DFT results

- CrIr3Ni3V (P-6m2): PBEsol density of states within about 0.2 eV of the Fermi level 0.964 states/eV per atom, spin polarisation near the Fermi level 17.96 %, shear modulus (Hill average) 137.3 GPa, Young's modulus (Hill average) 355.6 GPa, elastic constant C11 500.1 GPa, elastic constant C12 193.1 GPa
- MgPb4Te4Se (C2/m): PET-OMAD-S (machine-learned potential) volume 30.8 Å³ per atom